Simulation summary

RPA@r2SCAN gives delafossite copper aluminum oxide in #166 a heat of formation of -2.37 eV/atom. GGA-PBEsol predicts that AlAsGaIn$_2$Sb$_3$ in #1 has a heat of formation of -0.13 eV/atom. PET-OMAD-S (machine-learned potential) gives LiRhSe$_2$ in #166 a heat of formation of -0.69 eV/atom. DFT-LDA predicts that LaLiOSe in #129 has a heat of formation of -2.61 eV/atom. HSE predicts that AgF$_2$K in #166 has a heat of formation of -1.95 eV/atom. HSE gives AlCo$_6$In$_2$Zr$_3$ in #71 (remark: doubtful) a heat of formation of -0.49 eV/atom. SG4 predicts that C$_2$GeNb$_4$Zn in #187 has a heat of formation of -0.55 eV/atom. MS2 predicts that Zr2Rh2AsP in P-4m2 (remark: doubtful: it includes the strain energy of another functional's geometry) has a heat of formation of -1.02 eV/atom. optB88-vdW predicts that AlNbRu$_3$Ti in #38 has a heat of formation of -0.65 eV/atom. DFT-LDA predicts that Cu$_2$LaMg in #166 has a heat of formation of -0.14 eV/atom. optB86b-vdW gives Hf$_2$Se$_4$Te$_2$Ti in #12 (remark: doubtful: it includes the strain energy of another functional's geometry) a heat of formation of -1.09 eV/atom. r²SCAN predicts that La2Cu2Sn in Immm has a heat of formation of -0.46 eV/atom. PET-OMAD-S+D3(BJ) (machine-learned potential) predicts that Cd$_4$PbSeTe$_4$ in #160 has a heat of formation of -0.23 eV/atom. SevenNet-l3i5 (machine-learned potential) gives BBiCaO$_4$ in #12 a heat of formation of -2.20 eV/atom. DFT-LDA predicts that In$_6$O$_{12}$Sr$_4$Te in #217 (remark: doubtful: it includes the strain energy of another functional's geometry) has a heat of formation of -2.01 eV/atom. r²SCAN predicts that Ba$_2$S$_2$Te$_2$Zr in #139 has a heat of formation of -2.04 eV/atom. r²SCAN gives CSScY in #160 a heat of formation of -1.57 eV/atom. r²SCAN gives Hg2SnSiAs4 in I-4 a heat of formation of -0.05 eV/atom. r2SCAN+D4 gives AsBaO$_3$ in #160 a heat of formation of -2.03 eV/atom. HSE gives Ge$_2$YZn$_2$ in #164 (remark: doubtful: it includes the strain energy of another functional's geometry) a heat of formation of -0.41 eV/atom. r²SCAN predicts that AlRuTi$_2$ in #71 has a heat of formation of -0.55 eV/atom. SOGGA gives Sc2InAl3N6 in Pm a heat of formation of -1.23 eV/atom. HSE06+D3(BJ) predicts that ScAs3Se6 in R3m has a heat of formation of -0.56 eV/atom. GGA-PBEsol gives CdHg3S3Se in R3m a heat of formation of -0.28 eV/atom.